{"formula": "monoclinic C₁₂H₁₆HgN₂S₈", "sg": "C2/m", "xc": "r²SCAN+D3(BJ)", "remark": "without LO-TO splitting", "top zone-centre optical mode [cm-1]": 3206}
{"formula": "zinc-blende SiGe", "sg": "F-43m", "xc": "r²SCAN0", "computed energy band gap [eV]": 1.8, "experiment": "Si0.5Ge0.5 (alloy, amorphous): optical gap 1.45 eV (film, hydrogenated a-Si,Ge:H, about 50 at.% Ge, glow discharge, Tauc plot)"}
{"formula": "triclinic C₁₀H₁₂As₂O₈S₂", "sg": "P-1", "xc": "rVV10", "computed minimum direct energy gap [eV]": 1.286}
{"formula": "cubic potassium nickel trichloride", "sg": "Pm-3m", "xc": "SevenNet-l3i5 (machine-learned potential)", "remark": "not the ground state", "lowest zone-centre optic mode frequency (negative when imaginary) [cm-1]": 74.37}
{"formula": "orthorhombic TiGe₂SiO₈", "sg": "Cmmm", "xc": "rigid-ion Morse (force field)", "lowest zone-centre optic mode frequency (negative when imaginary) [cm-1]": 205.9}
{"formula": "trigonal ordered Sn₀.₅₆₂₅Si₀.₄₃₇₅", "sg": "P3m1", "case": "at a pressure of 2 GPa", "xc": "HSE06", "computed energy band gap [eV]": 0.0}
{"formula": "tetragonal Li₂SrGeSe₄", "sg": "I-42m", "xc": "r2SCAN", "atomic volume [Å^3/atom]": 24}
{"formula": "trigonal K₂TiN₂", "sg": "P-3m1", "case": "biaxial ε∥ = +1.2%, (0001) plane", "xc": "MS-PBEl", "average DOS within approximately ±0.2 eV of the Fermi level [states/eV per atom]": 0.478}